Computed values

With r²SCAN+rVV10 shifted to the HSE06 gap, we obtain for ZnWO4 in C2/c a direct optical absorption onset E_onset at 1 μm⁻¹ of 5.01 eV, a calculated absorption onset energy minus bandgap of 0.30 eV, a direct optical absorption onset E_onset at 10 μm⁻¹ of 5.14 eV, an α_direct at λ = 589 nm of 0.00 per μm and an ideal solar cell efficiency for a 0.5 μm thick absorber with direct absorption only of 0.0 %.

With r²SCAN+U shifted to the HSE06 gap, we obtain for K5UBr8 in I-4 a direct optical absorption onset E_onset at 1 μm⁻¹ of 3.67 eV, a calculated absorption onset energy minus bandgap of 0.16 eV, a direct optical absorption onset E_onset at 10 μm⁻¹ of 6.08 eV, an α_direct at λ = 589 nm of 0.00 per μm and an ideal solar cell efficiency for a 0.5 μm thick absorber with direct absorption only of 0.6 %.

Calculations on SrNiF5 in C2/c with r²SCAN+U shifted to the HSE06 gap yield a direct optical absorption onset E_onset at 1 μm⁻¹ of 3.74 eV, a calculated absorption onset energy minus bandgap of 0.15 eV, a direct optical absorption onset E_onset at 10 μm⁻¹ of 5.10 eV, an α_direct at λ = 589 nm of 0.00 per μm and an ideal solar cell efficiency for a 0.5 μm thick absorber with direct absorption only of 0.3 %.

Calculations on Cu2ZrF8 in I222 with r²SCAN shifted to the HSE06 gap yield a direct optical absorption onset E_onset at 1 μm⁻¹ of 5.49 eV, a calculated absorption onset energy minus bandgap of 0.05 eV, a direct optical absorption onset E_onset at 10 μm⁻¹ of 5.95 eV, an α_direct at λ = 589 nm of 0.00 per μm and an ideal solar cell efficiency for a 0.5 μm thick absorber with direct absorption only of 0.0 %.

Calculations on C11H17N5O5 in C2 with r²SCAN+rVV10 shifted to the HSE06 gap yield a direct optical absorption onset E_onset at 1 μm⁻¹ of 4.27 eV, a calculated absorption onset energy minus bandgap of 0.23 eV, a direct optical absorption onset E_onset at 10 μm⁻¹ of 4.31 eV, an α_direct at λ = 589 nm of 0.00 per μm and an ideal solar cell efficiency for a 0.5 μm thick absorber with direct absorption only of 0.0 %.

With r²SCAN shifted to the HSE06 gap, we obtain for CuFeIO6 in Pc a direct optical absorption onset E_onset at 1 μm⁻¹ of 2.77 eV, a calculated absorption onset energy minus bandgap of 0.02 eV, a direct optical absorption onset E_onset at 10 μm⁻¹ of 2.82 eV, an α_direct at λ = 589 nm of 0.00 per μm and an ideal solar cell efficiency for a 0.5 μm thick absorber with direct absorption only of 7.5 %.

Calculations on C15H22O3 in P1 with r²SCAN+rVV10 shifted to the HSE06 gap yield a direct optical absorption onset E_onset at 1 μm⁻¹ of 4.92 eV, a calculated absorption onset energy minus bandgap of 0.03 eV, a direct optical absorption onset E_onset at 10 μm⁻¹ of 4.99 eV, an α_direct at λ = 589 nm of 0.00 per μm and an ideal solar cell efficiency for a 0.5 μm thick absorber with direct absorption only of 0.0 %.

With r²SCAN+rVV10 shifted to the HSE06 gap, we obtain for K3CeY2S6 in C2/m a direct optical absorption onset E_onset at 1 μm⁻¹ of 3.13 eV, a calculated absorption onset energy minus bandgap of 0.19 eV, a direct optical absorption onset E_onset at 10 μm⁻¹ of 5.51 eV, an α_direct at λ = 589 nm of 0.00 per μm and an ideal solar cell efficiency for a 0.5 μm thick absorber with direct absorption only of 2.7 %.

Calculations on Cs2LaYSe4 in P-3m1 with r²SCAN+rVV10 shifted to the HSE06 gap yield a direct optical absorption onset E_onset at 1 μm⁻¹ of 3.22 eV, a calculated absorption onset energy minus bandgap of 0.44 eV, a direct optical absorption onset E_onset at 10 μm⁻¹ of 3.42 eV, an α_direct at λ = 589 nm of 0.00 per μm and an ideal solar cell efficiency for a 0.5 μm thick absorber with direct absorption only of 2.3 %.

Calculations on Li3Ca2NbO6 in C2/m with r²SCAN shifted to the HSE06 gap yield a direct optical absorption onset E_onset at 1 μm⁻¹ of 5.64 eV, a calculated absorption onset energy minus bandgap of 0.22 eV, a direct optical absorption onset E_onset at 10 μm⁻¹ of 5.74 eV, an α_direct at λ = 589 nm of 0.00 per μm and an ideal solar cell efficiency for a 0.5 μm thick absorber with direct absorption only of 0.0 %.

Calculations on Li2(BH4)(NH2) in R-3 with r²SCAN shifted to the HSE06 gap yield a direct optical absorption onset E_onset at 1 μm⁻¹ of 5.71 eV, a calculated absorption onset energy minus bandgap of 0.06 eV, a direct optical absorption onset E_onset at 10 μm⁻¹ of 6.91 eV, an α_direct at λ = 589 nm of 0.00 per μm and an ideal solar cell efficiency for a 0.5 μm thick absorber with direct absorption only of 0.0 %.

With r²SCAN+rVV10 shifted to the HSE06 gap, we obtain for RbCl5 in Cm a direct optical absorption onset E_onset at 1 μm⁻¹ of 3.88 eV, a calculated absorption onset energy minus bandgap of 0.28 eV, a direct optical absorption onset E_onset at 10 μm⁻¹ of 4.24 eV, an α_direct at λ = 589 nm of 0.00 per μm and an ideal solar cell efficiency for a 0.5 μm thick absorber with direct absorption only of 0.2 %.